Within PW91, a (0001) film of Ag (about 14 Å thick, with Rh for the outermost Ag) (remark: doubtful) is found to have a magnetic moment of 0.23 μ_B/atom. A (010) film of FeNiB (about 8 Å thick ({100} on the underlying tetragonal axes), with Pd for the outermost Fe) was studied in r²SCAN, where its magnetic moment equals 0.59 μ_B/atom.